{"formula": "amorphous ternary oxide containing gallium and zinc in a mole ratio of 2 to 1", "case": "O atom (bonded to 2 Ga and 1 Zn; 3.36 Å from the defect) at an O vacancy (charge 0; the missing O was bonded to 2 Ga and 1 Zn; nearest metals Zn at 1.3 Å, Ga at 1.6 Å, Ga at 2.8 Å, Ga at 3.2 Å and Ga at 3.5 Å)", "xc": "r2SCAN meta-GGA", "remark": "not checked against measurements; a learned potential made the glass; includes a lasting rearrangement of the glass; with the core hole its sign may differ", "initial-state O 1s binding energy relative to the average for oxygen in the defect-free film [eV]": 0.36, "initial-state O 1s core-level binding energy shift relative to the same atom in the defect-free structure [eV]": 0.01}
{"formula": "a-InGaZnO4 (cooling rate 270 K/ps)", "case": "O atom (bonded to 1 In, 1 Ga and 2 Zn; 3.79 Å from the defect) at interstitial H (charge -1; as a hydroxyl; nearest metals In at 2.4 Å, In at 2.6 Å, Zn at 2.6 Å, Zn at 2.8 Å and Ga at 2.9 Å)", "xc": "r2SCAN meta-GGA", "remark": "not checked against measurements; a learned potential made the glass; it may ionize in a larger cell; metals trap two of the electrons, and in HSE06 such forms are almost never as stable as charge +1; includes a lasting rearrangement of the glass; without the cell's charged background, about 0.2 eV higher per unit of positive charge; with the core hole its sign may differ", "initial-state O 1s binding energy relative to the average for oxygen in the defect-free film [eV]": 0.26, "initial-state O 1s core-level binding energy shift relative to the same atom in the defect-free structure [eV]": -0.57}
{"formula": "amorphous ternary oxide containing indium and zinc in a mole ratio of 1 to 1", "case": "O atom (bonded to 3 In and 1 Zn; 2.98 Å from the defect) at interstitial H (charge -1; as H on metal; nearest metals Zn at 1.6 Å, In at 2.0 Å, In at 2.7 Å, Zn at 2.7 Å and Zn at 2.8 Å)", "xc": "r2SCAN meta-GGA", "remark": "not checked against measurements; a learned potential made the glass; usually not the lowest form at this charge; includes a lasting rearrangement of the glass; without the cell's charged background, about 0.2 eV higher per unit of positive charge; with the core hole its sign may differ", "initial-state O 1s binding energy relative to the average for oxygen in the defect-free film [eV]": 0.17, "initial-state O 1s core-level binding energy shift relative to the same atom in the defect-free structure [eV]": 0.24}
{"formula": "In-Ga-Zn oxide (amorphous, 2:3:1 metal atomic ratio)", "case": "O atom (bonded to 2 In, 1 Ga and 1 Zn; to 2 In and 1 Zn without the defect; 3.85 Å from the defect) at an O vacancy with one H 4.2 Å away (charge -1; as H on metal; the missing O was bonded to 2 In and 2 Ga; the metals nearest to the vacant site are In at 1.6 Å, Zn at 1.8 Å, Ga at 1.9 Å, Ga at 3.1 Å and Ga at 3.6 Å)", "xc": "r2SCAN meta-GGA", "remark": "not checked against measurements; a learned potential made the glass; it may ionize in a larger cell; metals trap two of the electrons, and in HSE06 such forms are almost never as stable as charge +1; without the cell's charged background, about 0.2 eV higher per unit of positive charge; with the core hole its sign may differ", "initial-state O 1s binding energy relative to the average for oxygen in the defect-free film [eV]": -0.10, "initial-state O 1s core-level binding energy shift relative to the same atom in the defect-free structure [eV]": 0.09}
{"formula": "In-Ga-Zn oxide (amorphous, 1:3:6 metal atomic ratio)", "case": "O atom (bonded to 4 Zn; 3.22 Å from the defect) at interstitial H (charge +1; as a hydroxyl; nearest metals Zn at 2.3 Å, Zn at 2.4 Å, Ga at 2.5 Å, Zn at 2.6 Å and Ga at 2.7 Å)", "xc": "r2SCAN meta-GGA", "remark": "not checked against measurements; a learned potential made the glass; without the cell's charged background, about 0.2 eV higher per unit of positive charge; with the core hole its sign may differ", "initial-state O 1s binding energy relative to the average for oxygen in the defect-free film [eV]": -0.06, "initial-state O 1s core-level binding energy shift relative to the same atom in the defect-free structure [eV]": 0.16}
{"formula": "amorphous Ga-Zn oxide (Ga:Zn = 5:1)", "case": "O atom (bonded to 3 Ga; 2.72 Å from the defect) at interstitial H (charge -1; as a hydroxyl; nearest metals Ga at 2.4 Å, Ga at 2.5 Å, Ga at 2.5 Å, Ga at 2.7 Å and Ga at 2.9 Å)", "xc": "r2SCAN meta-GGA", "remark": "not checked against measurements; a learned potential made the glass; metals trap two of the electrons; includes a lasting rearrangement of the glass; without the cell's charged background, about 0.2 eV higher per unit of positive charge; with the core hole its sign may differ", "initial-state O 1s binding energy relative to the average for oxygen in the defect-free film [eV]": 0.52, "initial-state O 1s core-level binding energy shift relative to the same atom in the defect-free structure [eV]": 0.40}
{"formula": "amorphous ternary oxide containing indium and zinc in a mole ratio of 2 to 1", "case": "O atom (bonded to 4 In; 2.48 Å from the defect) at an O vacancy (charge 0; the missing O was bonded to 3 In and 1 Zn; nearest metals In at 1.6 Å, Zn at 1.8 Å, In at 2.0 Å, In at 2.9 Å and In at 3.7 Å)", "xc": "r2SCAN meta-GGA", "remark": "not checked against measurements; a learned potential made the glass; includes a lasting rearrangement of the glass; with the core hole its sign may differ", "initial-state O 1s binding energy relative to the average for oxygen in the defect-free film [eV]": 0.66, "initial-state O 1s core-level binding energy shift relative to the same atom in the defect-free structure [eV]": 0.40}
{"formula": "In-Ga-Zn oxide (amorphous, 2:1:3 metal atomic ratio)", "case": "O atom (bonded to 2 In, 1 Ga and 1 Zn; 3.77 Å from the defect) at interstitial H (charge +1; as a hydroxyl; nearest metals Zn at 2.2 Å, Zn at 2.4 Å, Zn at 2.4 Å, Zn at 2.5 Å and Zn at 3.2 Å)", "xc": "r2SCAN meta-GGA", "remark": "not checked against measurements; a learned potential made the glass; includes a lasting rearrangement of the glass; without the cell's charged background, about 0.2 eV higher per unit of positive charge; with the core hole its sign may differ", "initial-state O 1s binding energy relative to the average for oxygen in the defect-free film [eV]": -0.14, "initial-state O 1s core-level binding energy shift relative to the same atom in the defect-free structure [eV]": 0.04}
{"formula": "amorphous ternary oxide containing gallium and zinc in a mole ratio of 1 to 1", "case": "O atom (bonded to 1 Ga and 3 Zn; 3.43 Å from the defect) at interstitial H (charge -1; as H on metal; nearest metals Zn at 1.7 Å, Zn at 1.8 Å, Ga at 3.0 Å, Ga at 3.1 Å and Ga at 3.1 Å)", "xc": "r2SCAN meta-GGA", "remark": "not checked against measurements; a learned potential made the glass; usually not the lowest form at this charge; without the cell's charged background, about 0.2 eV higher per unit of positive charge; with the core hole its sign may differ", "initial-state O 1s binding energy relative to the average for oxygen in the defect-free film [eV]": -0.31, "initial-state O 1s core-level binding energy shift relative to the same atom in the defect-free structure [eV]": -0.03}
{"formula": "amorphous ternary oxide containing gallium and zinc in a mole ratio of 1 to 2", "case": "O atom (bonded to 1 Ga and 3 Zn; 2.55 Å from the defect) at an O vacancy (charge 0; the missing O was bonded to 1 Ga and 3 Zn; nearest metals Ga at 1.4 Å, Zn at 1.6 Å, Zn at 2.2 Å, Zn at 2.3 Å and Zn at 3.2 Å)", "xc": "r2SCAN meta-GGA", "remark": "not checked against measurements; a learned potential made the glass; with the core hole its sign may differ", "initial-state O 1s binding energy relative to the average for oxygen in the defect-free film [eV]": 0.12, "initial-state O 1s core-level binding energy shift relative to the same atom in the defect-free structure [eV]": 0.11}
{"formula": "In-Ga-Zn oxide (amorphous, 1:4:1 metal atomic ratio)", "case": "O atom (bonded to 1 In and 2 Ga; to 1 In, 2 Ga and 1 Zn without the defect; 3.97 Å from the defect) at interstitial H (charge -1; as H on metal; nearest metals Zn at 1.6 Å, Ga at 1.8 Å, Ga at 2.4 Å, Ga at 2.8 Å and Ga at 2.9 Å)", "xc": "r2SCAN meta-GGA", "remark": "not checked against measurements; a learned potential made the glass; usually not the lowest form at this charge; includes a lasting rearrangement of the glass; without the cell's charged background, about 0.2 eV higher per unit of positive charge; with the core hole its sign may differ", "initial-state O 1s binding energy relative to the average for oxygen in the defect-free film [eV]": 0.44, "initial-state O 1s core-level binding energy shift relative to the same atom in the defect-free structure [eV]": -0.58}
{"formula": "amorphous ternary oxide containing indium and gallium in a mole ratio of 1 to 5", "case": "O atom (bonded to 1 In and 2 Ga; 3.86 Å from the defect) at interstitial H (charge -1; as H on metal; nearest metals In at 1.8 Å, In at 2.0 Å, Ga at 2.8 Å, Ga at 2.8 Å and In at 3.2 Å)", "xc": "r2SCAN meta-GGA", "remark": "not checked against measurements; a learned potential made the glass; usually not the lowest form at this charge; includes a lasting rearrangement of the glass; without the cell's charged background, about 0.2 eV higher per unit of positive charge; with the core hole its sign may differ", "initial-state O 1s binding energy relative to the average for oxygen in the defect-free film [eV]": 0.79, "initial-state O 1s core-level binding energy shift relative to the same atom in the defect-free structure [eV]": 0.24}
{"formula": "amorphous ternary oxide containing indium and gallium in a mole ratio of 1 to 1", "case": "O atom (bonded to 3 In and 1 Ga; 3.72 Å from the defect) at interstitial H (charge -1; as a hydroxyl; nearest metals Ga at 2.3 Å, Ga at 2.6 Å, In at 2.6 Å, In at 2.9 Å and Ga at 3.1 Å)", "xc": "r2SCAN meta-GGA", "remark": "not checked against measurements; a learned potential made the glass; metals trap two of the electrons, and in HSE06 such forms are almost never as stable as charge +1; includes a lasting rearrangement of the glass; without the cell's charged background, about 0.2 eV higher per unit of positive charge; with the core hole its sign may differ", "initial-state O 1s binding energy relative to the average for oxygen in the defect-free film [eV]": 0.14, "initial-state O 1s core-level binding energy shift relative to the same atom in the defect-free structure [eV]": 0.17}
{"formula": "amorphous ternary oxide containing indium and gallium in a mole ratio of 2 to 1", "case": "O atom (bonded to 3 In; 3.76 Å from the defect) at interstitial H (charge +1; as a hydroxyl; nearest metals In at 2.3 Å, Ga at 2.4 Å, Ga at 2.7 Å, In at 3.0 Å and In at 3.2 Å)", "xc": "r2SCAN meta-GGA", "remark": "not checked against measurements; a learned potential made the glass; without the cell's charged background, about 0.2 eV higher per unit of positive charge; with the core hole its sign may differ", "initial-state O 1s binding energy relative to the average for oxygen in the defect-free film [eV]": -0.01, "initial-state O 1s core-level binding energy shift relative to the same atom in the defect-free structure [eV]": 0.26}
{"formula": "amorphous In-Ga-Zn oxide (In:Ga:Zn = 10:1:1)", "case": "O atom (bonded to 3 In; 2.71 Å from the defect) at an O vacancy holding one H (charge -1; as H on metal; the missing O was bonded to 3 In; nearest metals In at 1.8 Å, In at 2.2 Å, In at 2.2 Å, In at 2.9 Å and In at 3.6 Å)", "xc": "r2SCAN meta-GGA", "remark": "not checked against measurements; a learned potential made the glass; it may ionize in a larger cell; metals trap two of the electrons, and in HSE06 such forms are almost never as stable as charge +1; without the cell's charged background, about 0.2 eV higher per unit of positive charge; with the core hole its sign may differ", "initial-state O 1s binding energy relative to the average for oxygen in the defect-free film [eV]": 0.28, "initial-state O 1s core-level binding energy shift relative to the same atom in the defect-free structure [eV]": -0.24}
{"formula": "amorphous ternary oxide containing indium and zinc in a mole ratio of 1 to 5", "case": "O atom (bonded to 1 In and 3 Zn; 3.74 Å from the defect) at interstitial H (charge +1; as a hydroxyl; nearest metals Zn at 2.2 Å, Zn at 2.4 Å, Zn at 2.5 Å, Zn at 2.6 Å and Zn at 3.0 Å)", "xc": "r2SCAN meta-GGA", "remark": "not checked against measurements; a learned potential made the glass; includes a lasting rearrangement of the glass; without the cell's charged background, about 0.2 eV higher per unit of positive charge; with the core hole its sign may differ", "initial-state O 1s binding energy relative to the average for oxygen in the defect-free film [eV]": 0.23, "initial-state O 1s core-level binding energy shift relative to the same atom in the defect-free structure [eV]": 0.17}
{"formula": "amorphous Ga2O3", "case": "O atom (bonded to 3 Ga; to 2 Ga without the defect; 3.14 Å from the defect) at an O vacancy (charge 0; the missing O was bonded to 3 Ga; nearest metals Ga at 1.4 Å, Ga at 1.7 Å, Ga at 2.3 Å, Ga at 3.0 Å and Ga at 3.6 Å)", "xc": "r2SCAN meta-GGA", "remark": "not checked against measurements; a learned potential made the glass; with the core hole its sign may differ", "initial-state O 1s binding energy relative to the average for oxygen in the defect-free film [eV]": -0.58, "initial-state O 1s core-level binding energy shift relative to the same atom in the defect-free structure [eV]": 0.17}
{"formula": "In-Ga-Zn oxide (amorphous, 1:1:2 metal atomic ratio)", "case": "O atom (bonded to 2 Ga and 1 Zn; 2.80 Å from the defect) at an O vacancy holding two H (charge +2; as one H on metal and a hydroxyl; the missing O was bonded to 1 Ga and 2 Zn; nearest metals Ga at 1.9 Å, Zn at 2.0 Å, Zn at 2.5 Å, Ga at 3.3 Å and Zn at 3.4 Å)", "xc": "r2SCAN meta-GGA", "remark": "not checked against measurements; a learned potential made the glass; without the cell's charged background, about 0.2 eV higher per unit of positive charge; with the core hole its sign may differ", "initial-state O 1s binding energy relative to the average for oxygen in the defect-free film [eV]": 0.34, "initial-state O 1s core-level binding energy shift relative to the same atom in the defect-free structure [eV]": 0.15}
{"formula": "In-Ga-Zn oxide (amorphous, 3:2:1 metal atomic ratio)", "case": "O atom (bonded to 2 In and 2 Zn; 3.90 Å from the defect) at interstitial H (charge +1; as a hydroxyl; nearest metals Zn at 2.4 Å, Ga at 2.5 Å, Zn at 2.5 Å, In at 2.9 Å and In at 3.1 Å)", "xc": "r2SCAN meta-GGA", "remark": "not checked against measurements; a learned potential made the glass; without the cell's charged background, about 0.2 eV higher per unit of positive charge; with the core hole its sign may differ", "initial-state O 1s binding energy relative to the average for oxygen in the defect-free film [eV]": -0.36, "initial-state O 1s core-level binding energy shift relative to the same atom in the defect-free structure [eV]": -0.05}
{"formula": "amorphous In-Ga-Zn oxide (In:Ga:Zn = 3:1:2)", "case": "O atom (bonded to 3 In and 1 Zn; 3.87 Å from the defect) at interstitial H (charge -1; as a hydroxyl; nearest metals Ga at 2.4 Å, Ga at 2.5 Å, In at 2.6 Å, In at 2.7 Å and Zn at 3.2 Å)", "xc": "r2SCAN meta-GGA", "remark": "not checked against measurements; a learned potential made the glass; it may ionize in a larger cell; metals trap two of the electrons, and in HSE06 such forms are almost never as stable as charge +1; without the cell's charged background, about 0.2 eV higher per unit of positive charge; with the core hole its sign may differ", "initial-state O 1s binding energy relative to the average for oxygen in the defect-free film [eV]": -0.26, "initial-state O 1s core-level binding energy shift relative to the same atom in the defect-free structure [eV]": -0.10}
{"formula": "In-Ga-Zn oxide (amorphous, 2:1:2 metal atomic ratio)", "case": "O atom (bonded to 2 In and 1 Zn; to 2 In, 1 Ga and 1 Zn without the defect; 3.25 Å from the defect) at an O vacancy holding two H (charge +2; as one H on metal and a hydroxyl; the missing O was bonded to 3 In and 1 Zn; nearest metals Zn at 1.9 Å, In at 2.1 Å, In at 2.2 Å, Ga at 3.7 Å and In at 3.8 Å)", "xc": "r2SCAN meta-GGA", "remark": "not checked against measurements; a learned potential made the glass; without the cell's charged background, about 0.2 eV higher per unit of positive charge; with the core hole its sign may differ", "initial-state O 1s binding energy relative to the average for oxygen in the defect-free film [eV]": -0.67, "initial-state O 1s core-level binding energy shift relative to the same atom in the defect-free structure [eV]": -0.44}
{"formula": "amorphous In-Ga-Zn oxide (In:Ga:Zn = 4:1:1)", "case": "O atom (bonded to 3 In and 1 Zn; 3.85 Å from the defect) at an O vacancy with one H 4.2 Å away (charge -1; as H on metal; the missing O was bonded to 1 In and 2 Ga; the metals nearest to the vacant site are Zn at 1.7 Å, In at 1.8 Å, In at 2.3 Å, In at 2.4 Å and Ga at 3.5 Å)", "xc": "r2SCAN meta-GGA", "remark": "not checked against measurements; a learned potential made the glass; metals trap two of the electrons, and in HSE06 such forms are almost never as stable as charge +1; without the cell's charged background, about 0.2 eV higher per unit of positive charge; with the core hole its sign may differ", "initial-state O 1s binding energy relative to the average for oxygen in the defect-free film [eV]": 0.07, "initial-state O 1s core-level binding energy shift relative to the same atom in the defect-free structure [eV]": -0.12}
{"formula": "amorphous In-Ga oxide (In:Ga = 1:2)", "case": "O atom (bonded to 3 In; 3.84 Å from the defect) at an O vacancy (charge 0; the missing O was bonded to 2 In and 1 Ga; nearest metals Ga at 1.5 Å, In at 1.8 Å, In at 2.3 Å, Ga at 3.4 Å and Ga at 3.4 Å)", "xc": "r2SCAN meta-GGA", "remark": "not checked against measurements; a learned potential made the glass; with the core hole its sign may differ", "initial-state O 1s binding energy relative to the average for oxygen in the defect-free film [eV]": 0.16, "initial-state O 1s core-level binding energy shift relative to the same atom in the defect-free structure [eV]": -0.02}
{"formula": "In-Ga-Zn oxide (amorphous, 1:2:1 metal atomic ratio)", "case": "O atom (bonded to 2 In and 2 Ga; to 2 In and 1 Ga without the defect; 3.60 Å from the defect) at interstitial H (charge -1; as a hydroxyl; nearest metals In at 2.7 Å, In at 2.9 Å, Ga at 3.1 Å, Ga at 3.2 Å and In at 3.2 Å)", "xc": "r2SCAN meta-GGA", "remark": "not checked against measurements; a learned potential made the glass; metals trap two of the electrons, and in HSE06 such forms are almost never as stable as charge +1; includes a lasting rearrangement of the glass; without the cell's charged background, about 0.2 eV higher per unit of positive charge; with the core hole its sign may differ", "initial-state O 1s binding energy relative to the average for oxygen in the defect-free film [eV]": 0.21, "initial-state O 1s core-level binding energy shift relative to the same atom in the defect-free structure [eV]": 0.03}